GGA-PBEsol predicts that GaAlB2N4 in Cm has an ε(0) of 10.5. GGA-PBEsol gives Nb₂LiNaO₆ in No. 146 a maximum zone-centre vibrational frequency of the computational cell of 893.1 1/cm and an enthalpy of mixing ΔH_mix from the R3c end members LiNbO₃ and NaNbO₃ of 16.64 meV/atom. HSE predicts that a 2D form of Sn₂ZrHfSe₈ (remark: doubtful: it includes the strain energy of another functional's geometry) has a mixing energy relative to isostructural ZrSnSe₄ and HfSnSe₄ sheets of 0.155 meV/atom. MACE-MPA-0 (machine-learned potential) gives SnSb₂Te₄ in No. 166 (remark: doubtful: it includes the strain energy of another functional's geometry) a formation enthalpy of -0.21 eV per atom. Experimentally, it has a formation enthalpy of -140.4 kJ/mol (298 K, EMF). EAM (force field) predicts that a (0001)-oriented surface of hexagonal close-packed lead (17.5 Å thick film) has an E_surf of 0.35 J/m^2. Experiment gives Pb (Fm-3m) a mean surface energy of 0.56 J/m² (generally measured just below the melting point). WC gives Al substituting for Ga (site 1 of 3) in Lu2CoGa8 in P4/mmm (12.5% Al) a DOS near E_F (about ±0.4 eV) of 0.350 states/eV per atom. PET-MAD-S 1.6 (machine-learned potential) gives iridium ditelluride (IrTe₂) in No. 12 a formation enthalpy of -0.34 eV per atom. GGA-PBEsol gives AgHf₂ in No. 139 a cell parameter a of 3.182 Å, a c of 11.82 Å, a D_calc of 12.90 g cm⁻³, an average nearest-neighbour interatomic distance of 2.972 Å and a minimum distance between any two atoms of 2.972 Å. PBE+rVV10L predicts that a neutral H interstitial in 1T-HfS2 in P-3m1 (27-atom cell) has a computed largest gap near E_F of 0.884 eV and a computed highest occupied to lowest unoccupied eigenvalue gap of 0.000 eV. Measurements on undoped HfS2 (P-3m1) find a band gap of 1.96 eV. r²SCAN gives the (100) surface of Sn2ZnO3 in C2/m (8.9 Å film) an ionization potential of 5.10 eV. GGA-PBEsol predicts that a P-for-O substitution (next to 2 Ir and 1 Ru) in IrRuO₄ in No. 65 (in-plane biaxial strain of -1.5%, (100)-oriented ({110} in the tetragonal setting), 1 of 16 sites doped) has a cell parameter a of 6.232 Å, a unit-cell parameter b of 6.621 Å, a c of 3.087 Å, a mean dopant–neighbour distance over the 3 closest atoms of 2.122 Å and an atomic volume change ΔΩ/Ω_0 of 3.936 %. DFT-LDA predicts that a (112̄0)-oriented surface of yttrium orthoaluminate (YAlO₃) in No. 167 (7.9 Å thick film) has an ionization potential of 6.73 eV.